Calculated properties

DFT-LDA run on ordered VSe0.25Te1.75 (space group P3m1) finished: mean density of states in a window of roughly ±0.4 eV centred on EF = 0.772 states/eV per atom, spin polarization near the Fermi level = -10.27 %, maximum local spin moment = 0.556 μB